Computed values

rev-vdW-DF2 run on unfunctionalized GaN(10-10), ordered monolayer of C6H6O (R-OH → RO* + H*, R = phenyl, H* on a surface anion), grafting density 4.06 molecules/nm², 2 per simulation cell (remark: this kind of calculation missed its lab check; such tilts were far too large) finished: average inclination of the tails to the substrate normal = 46.5 degrees
harmonic transition-state theory on RPBE//rev-vdW-DF2 run on dissociation step SiH3CH3(ad) → CH3(ad) + SiH3(ad) on Ni/Si-terminated NiSi(111) precovered with 2.6 × 10¹⁴ Si atoms/cm², supercell area of 1.16 nm² finished: log10 of the site-normalized backward rate constant in s⁻¹ at unit coverages, 300 °C = -11.4, log10 of the reaction probability per gas-surface collision at 300 °C = -21.8
DFT (r2SCAN) run on indium gallium oxide (amorphous, 1 In per 2 Ga), 29 O atoms (those within 4 Å of the defect) at an O vacancy with two H 3.5 and 4.1 Å away (charge 0; as two H on metals; the missing O was bonded to 1 In and 2 Ga; the metals nearest to the vacant site are Ga at 2.0 Å, In at 2.0 Å, Ga at 2.3 Å, In at 3.0 Å and In at 3.5 Å) (remark: not checked against measurements; a learned potential made the glass) finished: mean initial-state chemical shift in O 1s binding energy with respect to the same sites in the defect-free host = 0.03 eV
ωB97M-V//r2SCAN+rVV10 run on fluorinated monoclinic HfO2(-111) surface at a F coverage of 18.3 nm⁻², ligand transfer F* + PCl3 → Cl* + PFCl2, which hands Cl to a top Hf atom (originally bonded to 5 F and 3 O), 1.31 nm² supercell (remark: not checked against measurements; other bonds change too; the product has a lower form; the starting site has a lower form; the surface is metastable, as it has a lower form) finished: net reaction energy including product desorption, relative to the separated reactants = 0.87 eV, energy of the desorbed gaseous product relative to its adsorbed state = 0.89 eV
HSE06 ΔSCF on r2SCAN+rVV10 geometries run on amorphous InGaZnO4 with 6.9 OH per nm², surface Ga atom (bonded to 3 O, and to N of the adsorbate; 0.9 Å below the adsorbate-free surface's top heavy atom) beside reacted Hf(NEtMe)4 (turned into C12H33HfN4 (with H from the slab, on Ga and O)), coverage 0.43 per nm² (remark: its lab check passed, but had no case like this; one small patch, and a learned potential made the glass; the surface is metastable, as it has a lower form; its calibration, in a metal, may not carry over; other products may be lower) finished: binding energy Eb of the gallium 2p3/2 level with respect to the vacuum level of the surface without adsorbates (calibrated to one measured line) = 1122.05 eV
DFT (r2SCAN) run on β-Si3N4, C-H pair (C_N–H_i), 3-coordinate N site, mean N–Si bond length 1.73 Å, spin-only moments 0 μB (charge +2) and 1 μB (charge +1), charge +1 in a higher-lying local minimum (remark: one charge is never the lowest (negative U); the pair isn't bound at some charges; one charge would lose its carrier to a band) finished: ΔQ in the one-dimensional configuration coordinate diagram (+2/+1) = 3.24 amu^½ Å, maximum atomic displacement between charge states +2 and +1 = 0.59 Å
rev-vdW-DF2 run on surface reaction N2H4(ads) → 2 NH2(ads) on Ir(211) with 1.6 preadsorbed Cp ligands per nm², supercell area of 1.82 nm² (remark: not checked against measurements) finished: ΔE_rxn (species adsorbed separately) = -2.49 eV
DFT (r2SCAN) run on indium gallium oxide (amorphous, 3 In per 1 Ga), Ga atom (bonded to 4 O at 1.81 to 1.96 Å), defect-free quenched configuration #8 (remark: such values missed their lab check; a learned potential made the glass) finished: ⁷¹Ga QCC (C_Q) = 27.8 MHz, asymmetry ηQ of the quadrupole coupling tensor = 0.09
HSE06-D3(BJ)//r2SCAN+rVV10 run on bare wurtzite ZnO(10-10), etch step CF3I(g) → CF3 (on 1 O) + I (on 2 Zn) (CF3I breaking its C-I bond), 1.34 nm² cell finished: calculated HOMO–LUMO gap of the thin slab before the step, including surface states = 2.51 eV, highest occupied level of the slab relative to the vacuum level before reaction = -6.72 eV, lowest unoccupied orbital energy of the initial slab on the absolute vacuum scale = -4.22 eV, calculated E_gap (thin slab, incl. surface states, TS) = 1.88 eV, calculated HOMO–LUMO gap of the thin slab with the reaction products adsorbed, including surface states = 2.56 eV
ωB97M-V//r2SCAN+rVV10 run on otherwise clean GaN(10-10), one Si in the nearest like top site (not bonded to the site), reaction CH3* + H* → CH4(g) (recombinative desorption) at two bonded surface atoms (Ga-CH3 and N-H), 1.32 nm² supercell (remark: r2SCAN+rVV10 missed its lab check on barriers) finished: reaction barrier = 2.60 eV, reverse activation barrier measured from the adsorbed final state = 1.14 eV
RPBE//r2SCAN+rVV10 run on fluorine-passivated Si(100)-2×1 surface with one fluorine atom on each dimer atom, etch step F(g) → F (on the site's own Si), with the surface's Si-Si parted (the first reaction of F• near the Si-Si dimer bond of (*Si)2(*SiF)SiF; biaxially strained by -2%), cell area 1.14 nm² (remark: r2SCAN+rVV10 missed its lab check on barriers; a barrierless path may exist; another bond may react more easily; semilocal DFT tends to lower or remove radicals' barriers; the etchant has already bound at the start; the saddle covers only part of the step; the saddle may be that of another motion) finished: backward barrier = 0.59 eV
r2SCAN+rVV10 run on hydroxylated α-Al2O3(1-102) slab bearing 4.1 terminal and 4.1 bridged OH per square nanometer of surface, band of the O-H stretch of hydrogen-bonded OH bonded to three Al (the 2nd highest in wavenumber of 3 such; one mode per cell) at the reacting site after the step O-H* + SiMe3(NMe2) → O-SiMe3* + HNMe2, 1.2 nm² surface cell (remark: such values missed their lab check in r2SCAN+rVV10; the product may have lower forms) finished: ν̃_harm = 2925 cm-1, harmonic freq. (deuterated, H → D) = 2140 cm-1
ωB97M-V//r2SCAN+rVV10 run on hydroxylated α-quartz SiO2(0001) with 9.7 geminal silanols per nm², etch step (*O)2SiF(OH) + HF(g) + HF(g) → (*O)SiF2(OH) + *OH + HF(g) (HF breaking the Si-O back bond, with a second HF as the proton's relay), 1.44 nm² supercell (remark: r2SCAN+rVV10 missed its lab check on barriers; a higher saddle may lie on the way; the saddle may be that of another motion) finished: ETS relative to the separated reactants = 0.65 eV
DD-r2SCAN run on bromellite (BeO), vacancy on the O sublattice, total magnetic moment 0 μB for q = -2 and 1 μB for q = -3 (remark: a lower electronic state was found; one charge is never the lowest (negative U); one vibration describes it poorly; such values missed their lab check) finished: HR factor, q = -2, starting at the q = -3 geometry = 28, effective phonon energy ħΩ in charge state -2, along the -2/-3 configuration coordinate = 77 meV, HR factor, q = -3, starting at the q = -2 geometry = 25, effective phonon energy ħΩ in charge state -3, along the -2/-3 configuration coordinate = 52 meV, 0 K emission peak width (FWHM) for capture of a VBM hole by the -3 charge state = 0.72 eV
DFT (r2SCAN) run on hexagonal Zr (P63/mmc, no. 194), In diffusion via vacancies, Zr-site substitutional–vacancy pair, vacancy also on the Zr site (remark: not checked against measurements) finished: barrier to migration parallel to the (001) plane = 0.85 eV, upper limit on the migration energy for diffusion in all three dimensions = 1.01 eV, E_saddle,max (solute hops) − E_min (solute–vacancy pair) = 0.85 eV, solute–vacancy binding energy (positive = attractive) = 0.06 eV
DFT (r2SCAN) run on CdTe (F-43m) with Cl on 6.25% of the Te sites (9.0×10²⁰ cm⁻³), periodic array of neutral dopants, at the undoped r2SCAN+rVV10 lattice, no spin-orbit coupling (remark: the same calculation in HSE06 missed its lab check; the Fermi level is uncertain; the sampled k-points may miss some valleys) finished: Fermi level position above the VBM = 2.167 eV, blue shift of the absorption edge = 1.094 eV
DFT (r2SCAN) run on interstitial H near the interface of SiO2 on Si(001) (model 3), 1.3 Å into the amorphous SiO2 from interface 1, bonded to 1 Si at charge +1, bonded to 1 Si at charge -1, Fermi level at the VBM of Si, against H2 molecules (remark: one site in one model; its rebonding leaves an atom further out short of a bond; not checked against measurements) finished: formation energy (q = -1) = 1.82 eV
binary-encounter-Bethe (BEB) theory on Hartree-Fock orbitals with an ωB97M-V threshold run on gaseous Nb(tBu)F4, name: (tert-butyl)tetrafluoroniobium (remark: not checked against measurements) finished: total ionization cross section at an incident electron energy of 70 eV = 15.9 Å², total ionization cross section at an incident electron energy of 100 eV = 16.5 Å², total ionization cross section at an incident electron energy of 200 eV = 14.3 Å², total ionization cross section at an incident electron energy of 500 eV = 9.01 Å², total ionization cross section at an incident electron energy of 1000 eV = 5.63 Å²
ωB97M-V/SMD//B3LYP-D4 run on the aqueous cleavage of the Si-O bond of SiH(OSiH3)2-OSiH3 (a cluster model of hydrogen silsesquioxane) by HF2⁻, 3 further explicit waters, etchant at 1 mol/L, associative path (remark: this method missed its lab check; no saddle was found, so a constrained structure stands in for it) finished: free energy of the Si–F bond-forming transition state TS1 relative to the isolated reactants at 25 °C = 41.3 kJ/mol
r2SCAN-D4/SMD//B3LYP-D4 run on the aqueous cleavage of the Si-O bond of Si(OH)3-OGe(OH)3 (a cluster model of SiGe's oxide) by HF2⁻ with NH4⁺, 3 further explicit waters, etchant at 1 mol/L, its parts already together, associative path (remark: this method missed its lab check) finished: free energy of the pre-reaction complex with respect to the isolated reactants at 25 °C = -9.9 kJ/mol, free energy of the Si–F bond-forming transition state TS1 relative to the isolated reactants at 25 °C = 36.5 kJ/mol, G(first intermediate, adduct) − G(separated reactants) at 25 °C = 15.5 kJ/mol, ΔG of the second intermediate vs. separated reactants (adduct, 25 °C) = 21.6 kJ/mol, product-complex free energy at 25 °C, referenced to the free reactants = -13.0 kJ/mol
rev-vdW-DF2 with HSE06 band edges run on HfSiO4 (I41/amd), interstitial Au, with the pure elements as reservoirs (remark: a lower state may be missing; not checked against measurements) finished: defect formation energy E^f for a mid-gap Fermi level = 7.00 eV, lowest-formation-energy charge state at midgap = 1 e
r2SCAN on r2SCAN+rVV10 geometries run on isolated slab with 6 metal-atom layers built from bulk ferroelectric Pca21 Hf0.5Zr0.5O2 in the (100) orientation, polar along c, Hf and Zr alternating plane by plane, 1×2 supercell, clean, 2 Lu replacing Hf and 1 missing O per 51 Å² cell, dopants placed in the subsurface cation layer of the face that had the lower vacuum level prior to doping (remark: the same calculation in r2SCAN+rVV10 missed its lab check; the doped film is only metastable; includes a rearrangement of a face with the dopants in the middle) finished: segregation energy of lutetium relative to the middle of the film, negative if favourable = -0.070 eV per Lu
r2SCAN+rVV10 run on XeF2* on bixbyite Y2O3(111) fluorinated with 3.1 bridging F per nm², adsorbed without dissociation, 0.52/nm² (remark: at best metastable, as a reacted form is lower in r2SCAN+rVV10) finished: surface preparation energy (distortion to the adsorption geometry) = 0.09 eV, molecular deformation energy on adsorption = 0.05 eV, interaction energy of the deformed adsorbate and surface = -0.92 eV, ΔEc,nl on adsorption (nonlocal dispersion term) = -0.22 eV, change in zero-point energy upon adsorption = 0.02 eV, maximum adsorbate vibrational wavenumber (harmonic approximation) = 527 cm-1
hybrid DFT (HSE06) run on Si2ON2 (Cmc21), Bi on Si's site (remark: spin-orbit coupling matters here, and is left out; the host's gap may be too narrow; this method missed its lab check) finished: E_CBM - E(−1/−3) = 0.97 eV
rev-vdW-DF2 on r2SCAN+rVV10 geometries run on glassy La2Hf2O7, reaction La-O + H2O → La-OH + H-O of one molecule with one La-O bond, for one 2.42 Å bond chosen for a low-energy transition state, attacked La bonded to 6 O, leaving O bonded to 1 Hf and 2 La at 104° and 131° to that bond (remark: barely checked against measurements; a learned potential made the glass; other bonds change too; probably about 0.2 eV too low, to judge by coupled cluster on molecules; the search is unsure in glasses with a metal; next to no barrier is left with zero-point energy; the attacked bond doesn't fully break) finished: activation energy relative to the molecule's lowest-energy state next to the bond = 0.07 eV
DFT (r2SCAN) run on NbC (Fm-3m), in shear on (110) along [1-10], other stresses relaxed (remark: past the first instability in r2SCAN) finished: strain normal to the shear plane at 10.5% shear strain = 1.5 %, strain normal to the shear plane at 14% shear strain = 2.7 %, strain normal to the shear plane at 17.5% shear strain = 4.3 %, strain normal to the shear plane at 21% shear strain = 6.4 %, strain normal to the shear plane at 24.5% shear strain = 8.7 %, strain normal to the shear plane at 28% shear strain = 11.3 %
ωB97M-V/SMD//B3LYP-D4 run on reaction SiHF2(SiH3) + S(O)2(OH)(OOH) → H2SO4 + SiF2(OH)(SiH3) in aqueous solution, solutes in molecular (undissociated) form, 1 M in pure water, implicit solvation only (remark: checked against only a few measurements) finished: Gibbs free energy of reaction at 25 °C = -477.2 kJ/mol, reaction energy (electronic, no ZPE or thermal corrections) = -482.2 kJ/mol
r2SCAN+rVV10//rev-vdW-DF2 run on RuH2(PF3)4 adsorbed on Al-terminated RuAl(100) precovered with 1.9 CH3CH(CH2)CH3 per nm², 1.61 nm² cell (remark: the same calculation in rev-vdW-DF2 missed its lab check on clean surfaces; an adsorbed state may be short-lived) finished: binding energy to the surface (negative if bound) = -0.96 eV
DFT (r2SCAN) run on amorphous In-Ga-Zn-O (In:Ga:Zn = 2:1:1), In atom (bonded to 5 O; to 6 O without the defect; 2.31 Å from the defect) at an O vacancy holding one H (charge +1; as H on metal; the missing O was bonded to 3 In; nearest metals In at 1.9 Å, In at 2.1 Å, In at 2.3 Å, In at 3.1 Å and Ga at 3.3 Å) (remark: such values missed their lab check, which had only other elements; a learned potential made the glass) finished: indium-115 quadrupolar coupling C_Q = 222 MHz, asymmetry ηQ of the quadrupole coupling tensor = 0.64
PBEsol on r2SCAN+rVV10 geometries run on free-standing (101) slab of tetragonal (P42/nmc) ZrO2 with 6 cation layers, hkl with respect to a = 3.6 Å, b = 3.6 Å, c = 5.2 Å, bare surfaces, 1 Sn on Zr sites per 45 Å² supercell, dopants at the film centre (remark: not checked against measurements) finished: solution energy (taking up rutile SnO2 and giving off monoclinic ZrO2) = 0.345 eV per Sn, vacuum-level step change abs(ΔE_vac(doped) − ΔE_vac(undoped)) = 0.02 eV
transition-state theory on r2SCAN+rVV10 with PBEsol's prefactor run on a single Pt adatom at a close-packed step of Rh(100) (remark: this method missed its lab check on barriers; the program warned about an electronic state; the slab's magnetism may be an artefact) finished: step-edge diffusion hop rate per path along the lower side of the step at 25 °C = 13 s⁻¹, step-edge diffusion hop rate per path along the lower side of the step at 100 °C = 2500 s⁻¹, step-edge diffusion hop rate per path along the lower side of the step at 250 °C = 1e+06 s⁻¹, step-edge diffusion hop rate per path along the lower side of the step at 400 °C = 2.9e+07 s⁻¹
hybrid DFT (HSE06) run on a Si dangling bond (backed by three N) with As in place of the Si near the interface of Si3N4 on the polar faces of GaN, 1.0 Å into the amorphous Si3N4 from interface 2, the N face, (000-1), of GaN against Si3N4 (remark: one site in one model) finished: total spin moment in charge state -1 = 1 Bohr magnetons, shortest bond distance from the As atom, to a neighbouring N, charge state -1 = 1.860 Å, atomic charge of As in the intrinsic atomic orbital basis, charge state -1 = 0.68 e, Hirshfeld spin on the main spin-bearing atom, As, q = -1 = 0.64 Bohr magnetons